Calculated properties

1. Th2S3-type titanium sesquioxide (Pnma), Pb_Ti (site 2 of 2), 1 in 16: r2SCAN+rVV10 net spin magnetic moment per cell 0.000 Bohr magnetons, maximum site-projected spin moment 0.000 Bohr magnetons
2. BiLuO2 (11-20) (R-3m), 5.1 Å film: vdW-DF-cx WF 3.01 eV
3. MnGeSe4 (P2/m): LDA (remark: doubtful: it includes the strain energy of another functional's geometry) formation energy from the elements -0.25 eV atom⁻¹
4. HgTeSe2, sheet: HSE12 IP 6.07 eV
5. Al3NiLu2LaGe2 (Amm2): PET-OMat-S (machine-learned potential) cell volume per atom 19.7 A^3/atom
6. RhLaSr2 (Cm), La_i⁰, 36-atom cell: PBEsol N(E) within ~0.4 eV of EF 0.885 states/eV per atom
7. AgAlGeSe4 (I-4), Br substituting for Se, 1 in 20: r²SCAN net spin magnetic moment per cell 1 Bohr magnetons, maximum site-projected spin moment 0.231 Bohr magnetons
8. LaBa8 (I4/mmm): r²SCAN calculated E_gap 0.00 eV
9. Ga4CuNi2Y (11-20) (R-3m), 10.1 Å film: vdW-DF2 WF 4.50 eV
10. Y3Si2 (P4/mbm), La_Y (4-fold site), 1 in 18: HSE06 energy of substitution 0.82 eV
11. cinnabar-type mercuric selenide, Ge_Se, 1 in 12: HSE06+D3(BJ) calculated widest gap in the density of states around EF 0.652 eV, calculated gap between the highest occupied and lowest unoccupied levels 0.652 eV; vs experiment: undoped HgSe (F-43m): band gap = 0.0 eV (zero-gap material)
12. ZnMg2O3 (P4_2/mmc), Hg_Zn, 1 in 8: PET-OMat-S (machine-learned potential) energy of substitution 2.74 eV
13. AgCu2O4 (C2/c), F substituting for O, 1 in 16: PBEsol N(E) within ~0.4 eV of EF 0.466 states/eV per atom
14. monoclinic WO3 (P21/c): r2SCAN+rVV10 formation energy from the elements -2.33 eV atom⁻¹; vs experiment: formation enthalpy = -2.184 eV/atom (monoclinic, 298 K)
15. Cu3Ag4 (100) (I4mm), 4.2 Å film: HISS WF 4.08 eV
16. ZrTi4 (C2/m), W substituting for Ti, 1 in 24: r²SCAN energy of substitution 0.55 eV
17. Pb6S3Se2Te (P-3m1), neutral Se-on-S antisite (site 2 of 2), 36-atom cell: PBEsol calculated widest gap in the density of states around EF 0.229 eV, calculated gap between the highest occupied and lowest unoccupied levels 0.229 eV
18. Ga6NP5 (P3m1), V_P⁰ (site 3 of 5), 48-atom cell: HSE06 (remark: doubtful) net spin magnetic moment per cell 0.500 Bohr magnetons, maximum site-projected spin moment 0.059 Bohr magnetons
19. GaAgMg2Ba (I4mm), Ag_Ga⁰, 25-atom cell: r²SCAN mean outward NN displacement Δr around the defect 0.083 Å, largest atomic shift in the host crystal 0.097 Å
20. lutetium oxide bromide (R-3m), isolated sheet, 2 layers: HSE06+D3 calculated smallest valence-to-conduction band gap at the same k-point 5.223 eV
21. spinel nickel orthogermanate: HISS calculated widest gap in the density of states around EF 4.860 eV, calculated gap between the highest occupied and lowest unoccupied levels 4.860 eV, maximum site-projected spin moment 1.764 Bohr magnetons; vs experiment: ordered moment = 2.2 μB (spinel, for Ni, neutron diffraction)
22. Sn3Si4C3 (Cm): HSE06 (remark: doubtful: it includes the strain energy of another functional's geometry) formation energy from the elements 0.41 eV atom⁻¹
23. hafnium monoboride (001) (Cmcm), 11.2 Å film: r2SCAN+SOC N(E) within ~0.2 eV of EF 0.513 states/eV per atom
24. YCuPb, (10-10) film, about 8 Å thick, with Ag for the outermost Cu: PBEsol average nearest-neighbor distance 2.860 Å, distance between the outermost atomic planes 6.948 Å, distance from a substituent to the closest unsubstituted atom of the slab 2.894 Å
25. Cr2W3V3 (010) (Immm), 8.5 Å film: PET-OMat-S (machine-learned potential) surface formation energy 2.96 J/m^2
26. Ca3Ni4Si4 (I-43m), neutral Ni-on-Si antisite, 33-atom cell: LDA (remark: doubtful: the average over energy may be far from the value at the Fermi level itself, and can even change the other way) N(E) within ~0.4 eV of EF 0.605 states/eV per atom
27. PdCs2SeTe (Imm2), Pd_Te⁰, 35-atom cell, from the pure elements: HSE06 (remark: doubtful: it includes the strain energy of another functional's geometry) defect formation energy 2.36 eV
28. Cd7MgO8 (P3m1), Au_Cd (site 2 of 3), 1 in 21: PBEsol+D3(BJ) (remark: doubtful: it includes the strain energy of another functional's geometry) energy of substitution 3.58 eV
29. Pt2Ca2Ge (Fdd2): PBEsol N(E) within ~0.4 eV of EF 0.396 states/eV per atom
30. disodium peroxide (110) (Cmce), 10.7 Å film: N12-SX calculated smallest valence-to-conduction band gap at the same k-point 3.107 eV
31. Ga2Mg2S5 (P-3m1), isolated sheet, 2 layers: LDA CBM effective mass 0.18 m_0
32. GeSi4O10 (Cm), S_O (site 3 of 7), 1 in 20: LDA calculated widest gap in the density of states around EF 3.984 eV, calculated gap between the highest occupied and lowest unoccupied levels 3.984 eV